With r²SCAN molecular dynamics, we obtain for one impact of a neutral 25 eV H atom on bare W(110) (incident along the normal, on a line that passes 0.87 Å from W at the top and 0.84 Å from W 2.1 Å below the top, slab at 0 K, depths below the host's highest atom, negative above it) (remark: one trajectory, not a mean; leaves out the loss to the electrons, which may be larger) an instantaneous slab kinetic energy (t = 55.2 fs) of 0.86 eV.

With r²SCAN molecular dynamics, we obtain for one impact of a neutral 25 eV Ar atom on Si0.5Ge0.5(100)-(2×1), with one H on each dimer atom (incident along the normal, aimed at a point 0.1 Å from the highest Si atom, on a line that passes 0.50 Å from H 1.4 Å above the top and 0.10 Å from Si at the top, slab at 0 K, depths below the host's highest atom, negative above it) (remark: one trajectory, not a mean) an instantaneous slab kinetic energy (t = 33.4 fs) of 7.23 eV, an instantaneous slab kinetic energy (t = 67.3 fs) of 11.60 eV, an instantaneous slab kinetic energy (t = 143.3 fs) of 4.68 eV, an instantaneous slab kinetic energy (t = 212.4 fs) of 4.71 eV, an instantaneous slab kinetic energy (t = 329.6 fs) of 5.32 eV and an instantaneous slab kinetic energy (t = 405.4 fs) of 5.36 eV.

With r²SCAN molecular dynamics, we obtain for one impact of a neutral 50 eV Kr atom on clean Si(100) (p(2×2), buckled dimers) (launched straight down at a 0 K slab, toward a spot 0.1 Å from the highest Si atom, on a line 0.10 Å from a top Si and 1.82 Å from another Si 1.4 Å below the top, depths counted down from the highest host atom, negative values lying above it) (remark: one trajectory, not a mean) an instantaneous slab kinetic energy (t = 1.2 fs) of 0.00 eV, an instantaneous slab kinetic energy (t = 7.3 fs) of 0.00 eV, an instantaneous slab kinetic energy (t = 13.4 fs) of 0.02 eV, an instantaneous slab kinetic energy (t = 19.5 fs) of 0.32 eV, an instantaneous slab kinetic energy (t = 26.2 fs) of 7.45 eV and an instantaneous slab kinetic energy (t = 27.6 fs) of 12.29 eV.

Calculations on one impact of a neutral 50 eV Ar atom on 1L-MoS<sub>2</sub> (projectile launched 75° from the normal, aimed to miss one top-layer sulfur atom by 1.74 Å and another by 1.81 Å, 0 K substrate, depths taken from the highest host atom, negative above it) with r²SCAN molecular dynamics (remark: one trajectory, not a mean) yield an instantaneous slab kinetic energy (t = 26 fs) of 0.01 eV, an instantaneous slab kinetic energy (t = 30.2 fs) of 0.03 eV, an instantaneous slab kinetic energy (t = 44.6 fs) of 0.62 eV, an instantaneous slab kinetic energy (t = 51.6 fs) of 1.37 eV, an instantaneous slab kinetic energy (t = 77.8 fs) of 2.01 eV and an instantaneous slab kinetic energy (t = 99.6 fs) of 1.39 eV.

With r²SCAN molecular dynamics, we obtain for one impact of a neutral 25 eV Ar atom on hydroxylated m-HfO<sub>2</sub>(-111) (terminal OH 2.3 nm⁻², bridging OH 2.3 nm⁻²) with 4.6 nm⁻² of OH then replaced by Cl (perpendicular incidence, target point 0.1 Å from the highest Hf, line 1.97 Å from Cl lying 1.2 Å above the top and 0.10 Å from Hf lying 0.3 Å below the top, substrate at 0 K, depth zero at the host's highest atom and negative above it) (remark: the total energy wasn't well conserved; one trajectory, not a mean) an instantaneous slab kinetic energy (t = 369.7 fs) of 5.13 eV.

With r²SCAN molecular dynamics, we obtain for one impact of a neutral 50 eV Ar atom on free sheet of graphene (incident along the normal, on a line that passes 1.10 Å from C at the top and 1.11 Å from C at the top, slab at 0 K, depths below the host's highest atom, negative above it) (remark: one trajectory, not a mean) an instantaneous slab kinetic energy (t = 30.8 fs) of 19.02 eV, an instantaneous slab kinetic energy (t = 50.4 fs) of 15.91 eV, an instantaneous slab kinetic energy (t = 131.9 fs) of 17.44 eV, an instantaneous slab kinetic energy (t = 224 fs) of 18.97 eV, an instantaneous slab kinetic energy (t = 310.5 fs) of 17.04 eV and an instantaneous slab kinetic energy (t = 355.4 fs) of 15.55 eV.

With r²SCAN molecular dynamics, we obtain for one impact of a neutral 50 eV Ar atom on (2×1)-O phase on Mo(110), with half a monolayer of O in threefold hollow sites (polar angle 75° from the surface normal, flight line 1.74 Å from O 1.1 Å over the top and 1.92 Å from O 1.1 Å over the top, slab temperature 0 K, depth = distance below the highest host atom, negative if above) (remark: one trajectory, not a mean) an instantaneous slab kinetic energy (t = 165.8 fs) of 4.20 eV and an instantaneous slab kinetic energy (t = 207.7 fs) of 4.57 eV.

Calculations on one impact of a neutral 25 eV Ar atom on amorphous InGaZnO<sub>4</sub> (bare surface) (incidence ⊥ surface, O 0.86 Å off the incident axis at depth 2.0 Å, Zn 1.02 Å off it at depth 2.0 Å, slab T = 0 K, depth from the top host atom (+ below, − above)) with r²SCAN molecular dynamics (remark: one trajectory, not a mean; a learned potential made the glass) yield an instantaneous slab kinetic energy (t = 1.2 fs) of 0.00 eV, an instantaneous slab kinetic energy (t = 7.1 fs) of 0.00 eV, an instantaneous slab kinetic energy (t = 13 fs) of 0.00 eV, an instantaneous slab kinetic energy (t = 19 fs) of 0.14 eV, an instantaneous slab kinetic energy (t = 27.9 fs) of 5.56 eV and an instantaneous slab kinetic energy (t = 50.4 fs) of 15.38 eV.

With r²SCAN molecular dynamics, we obtain for one impact of a neutral 5 eV H atom on GaN(0001) partially Cl-terminated, 3 Cl to every 4 top-layer Ga (perpendicular incidence, aimed 0.1 Å off the highest Ga atom, path 1.78 Å from Cl (1.8 Å above the top) and 1.85 Å from Cl (1.8 Å above the top), substrate at 0 K, depths from the host's highest atom, positive downward, negative above) (remark: one trajectory, not a mean) an instantaneous slab kinetic energy (t = 0.3 fs) of 0.00 eV, an instantaneous slab kinetic energy (t = 2.3 fs) of 0.00 eV, an instantaneous slab kinetic energy (t = 4.4 fs) of 0.00 eV, an instantaneous slab kinetic energy (t = 6.5 fs) of 0.00 eV, an instantaneous slab kinetic energy (t = 8.7 fs) of 0.01 eV and an instantaneous slab kinetic energy (t = 11.4 fs) of 0.11 eV.

With r²SCAN molecular dynamics, we obtain for one impact of a neutral 25 eV Ar atom on AlN(0001) terminated by NH<sub>2</sub> on 75 % and NH<sub>3</sub> on 25 % of the top-layer Al atoms (perpendicular incidence, aimed 0.1 Å off the highest Al atom, path 0.75 Å from H (0.6 Å above the top) and 0.90 Å from H (0.5 Å above the top), substrate at 0 K, depths from the host's highest atom, positive downward, negative above) (remark: the total energy wasn't well conserved; one trajectory, not a mean) an instantaneous slab kinetic energy (t = 96.9 fs) of 9.64 eV, an instantaneous slab kinetic energy (t = 127.6 fs) of 9.49 eV, an instantaneous slab kinetic energy (t = 150.6 fs) of 8.95 eV, an instantaneous slab kinetic energy (t = 187.1 fs) of 9.39 eV, an instantaneous slab kinetic energy (t = 203.1 fs) of 7.86 eV and an instantaneous slab kinetic energy (t = 243.5 fs) of 8.25 eV.